Computed values

## Ga2AlNAs2 (I-4m2)
PET-OMat-S (machine-learned potential) results
elastic constant C44: 55.06 GPa
Poisson's ratio (Hill average): 0.262
Vickers hardness (empirical estimate): 6.990 GPa
longitudinal speed of sound in a polycrystal: 5.472 km/s
transverse speed of sound in a polycrystal: 3.108 km/s
elastic Debye temperature: 385.0 K

## CrB-type ScSi (Cmcm)
r²SCAN results
density of states within about 0.2 eV of the Fermi level: 0.483 states/eV per atom
mean Fermi velocity: 4.621 10⁵ m/s